DFT results

Crystal  Space group  Theory  Formation energy [eV/atom]  expt.
ordered HgI₀.₅Cl₀.₅  P3m1  r2SCAN+rVV10  -0.4  -
CsHgSF  C2/m  DFT-HSE06  -1.4  -
potassium thallium lead sulfide (KTlPb₂S₃)  C2  r2SCAN+rVV10  -0.7  -
lithium magnesium germanide (Li₄Mg₄Ge₃)  P-3m1  DFT-r2SCAN  -0.4  -
barium chromium vanadium oxide (Ba₂CrVO₆)  Fm-3m  DFT-r2SCAN  -2.8  -
cesium lithium iron fluoride (Cs₂LiFeF₆)  P-3m1  DFT-HSE06  -2.9  -
Cl1 F2 Na1  R-3m  DFT-PBE  -1.6  -
Lu-Co-Al compound LuCo₂Al₂  P-3m1  DFT-r2SCAN  -0.2  -
radium tungsten oxide (RaWO₄)  I4₁/a  DFT-PBE  -2.6  -
titanium chloride (TiCl₃)  P-1  r2SCAN+U+rVV10  -1.9  TiCl3 (phase not stated): formation enthalpy -172.3 kcal/mol (298 K, reduction equilibria)
lead beryllium oxide (PbBeO₂)  C222₁  r2SCAN+rVV10  -1.9  -
Cr1 S4 Si1 Sr1  I-4  r2SCAN+rVV10  -1.3  -
bismuth beryllium chloride (BiBeCl₅)  C2/m  r2SCAN+rVV10  -1.4  -
barium strontium vanadium oxide (Ba₂SrV₂O₈)  P-3  DFT-PBE  -2.8  -
Na3LiCu2S3  P4/nmm  DFT-r2SCAN  -1.0  -
La2Ir2Zn  C2/c  DFT-r2SCAN  -0.7  -